low-cristobalite SiO2(101) (single-silanol coverage: 4.9 nm⁻²), band of the O-C stretch of CH3 bonded to O (the 2nd highest in wavenumber of 3 such; one mode per cell) at the reacting site before the step O-Hf(OMe)3* → O-HfH(OMe)2* + H2C=O (earlier: Hf(OMe)4 monomer binds at O-H and loses OMe as MeOH), 1.6 nm² cell; GGA-PBEsol (remark: not checked against measurements); IR intensity per cell with the field normal to the surface: 8.7 km/mol
Si(CH3)(OH)3 + H2O → Si(OH)4 + CH4 protolysis transition state in the gas phase, singlet path; ωB97X-D3(BJ); length of the Si-C bond being cleaved: 2.13 Å; MBO(Si–C) for the breaking bond: 0.62; length of the H-O bond being cleaved: 1.27 Å; MBO(H–O) for the breaking bond: 0.38; incipient Si–O bond distance: 1.88 Å; Si–O Mayer bond order (forming bond): 0.75
BN (F-43m), O dopant on a N site paired with a N-site vacancy (O_N–V_N), charge +1, spin 1/2, about Cs symmetry, nucleus: B with 4 N at 1.55 to 1.57 Å, 2.61 Å from the atom with the most spin, mean of 2 alike; PBEsol on HSE06 geometries (remark: this charge is never the stable one); isotropic component of the boron-11 hyperfine interaction: 5.46 MHz; ¹¹B anisotropic hyperfine constant b (A∥ = a + 2b): 0.65 MHz; nuclear quadrupole coupling constant of ¹¹B: -0.13 MHz; site spin magnetisation (Voronoi-cell integration): 0.004 electrons
gaseous Co(C6H10)(C5H5) (C6H10 has SMILES C=C(C)C(=C)C), from the crystal with space group P21/c, 4 formula units per primitive cell; rev-vdW-DF2; lowest normal-mode frequency (harmonic): 7 cm^-1
vertical stack of monolayer SnSe2 (top) and polar monolayer CuInP2Se6 (bottom), √3×√3 on 1×1 cells, rotated by 30°, the polar layer strained to fit, the polar layer's dipole towards SnSe2, which lies on its side with the Cu; optB86b-vdW (remark: not checked against measurements; sensitive to the choice of valence shells); interlayer cohesive energy: 21.33 meV Å⁻²; spacing of the atomic planes bounding the van der Waals gap: 3.040 Å
rhombohedral perovskite LAO, substitutional Bi impurity at the Al site, net spin 0 μB at charge +2 and 1 μB at charge +1; DD-r²SCAN (remark: one charge is never the lowest (negative U); such values missed their lab check); vertical luminescence energy for conduction-band electron capture, initial defect charge +2: 1.16 eV; vertical optical ionization energy, electron to the conduction band, initial charge state +1: 4.02 eV; vertical photoluminescence energy for hole capture at charge +1: 2.23 eV; E_opt (vertical), hole photoionization to the valence band from charge +2: 5.08 eV
gaseous Ni(OH)(iPr-amd), name: (N,N'-diisopropylacetamidinato)(hydroxo)nickel; B2GP-PLYP-D3(BJ)//ωB97X-D3(BJ) (remark: not checked against measurements); vertical IP: 7.69 eV; adiabatic electron affinity (AEA): 1.40 eV; vertical detachment energy (VDE) of the anion: 1.67 eV
[Pt(C3H2O4)(OH)2(H2O)2] species in an aqueous medium, octahedral, singlet, ligand bound by 2 carboxyl O; ligand, in any protonation state: malonate; B3LYP-D4/C-PCM with no outer waters; O–H distance for the bond involving the most positive hydrogen atom: 0.977 Å; zero point energy EZP: 351.6 kJ mol⁻¹; CN_Pt: 6
Ni atom inserted into amorphous MgAl2O4, charge +1, Fermi level at mid-gap, mean over cells' lowest sites; r²SCAN+rVV10 on r²SCAN geometries (remark: not checked against measurements; a learned potential made the glass); incorporation energy with respect to bulk Ni: 1.50 eV; formation energy with μ_Ni set to the energy of an isolated Ni atom: -3.35 eV
Al diffusion along the Σ9 (221)[1-10] symmetric tilt grain boundary in fcc Cu; GGA-PBEsol (remark: the same calculation in r2SCAN missed its lab check); migration barrier of the Al_Cu–V_Cu complex in the [1-10] direction: 0.58 eV; migration barrier of the Al_Cu–V_Cu complex in the [11-4] direction: 0.58 eV; Al interstitial/interstitialcy migration energy, [1-10] direction: 0.36 eV; Al interstitial/interstitialcy migration energy, [11-4] direction: 0.57 eV
Si4O5N2 in the amorphous state, reaction Si-N + H2 → Si-H + H-N of one molecule with one Si-N bond, at one 1.8 Å bond picked for a low transition state, with the attacked Si bonded to 3 N and 1 O, and the leaving N to 3 Si at angles of 88° and 129° to the bond; transition-state theory on r²SCAN+rVV10 (remark: not checked against measurements; a learned potential made the glass; no tunnelling or back reaction); log10 of the pre-exponential factor in s⁻¹ at 900 °C, including the zero-point contribution: 9.6
F-terminated bixbyite In2O3(111) (3.4 F nm⁻²), reaction In* + 3 F* + en(g) → In vacancy + InF3(en)(g) (en = ethylenediamine) at a top In atom (originally bonded to 3 O and 3 F), 1.78 nm² cell; r²SCAN+rVV10 (remark: not checked against measurements); overall reaction energy per atom removed: 4.35 eV